Simulation summary

With r²SCAN on PBEsol geometries, we obtain for randomly distributed Zr_Si substitutional defects in orthorhombic NiSi (#62) (c = 3.1/100 per lattice site, or 6% relative to Si sites only) (remark: many defects may have changed form on relaxing) a DOS at E_F of 0.28 states/(eV atom).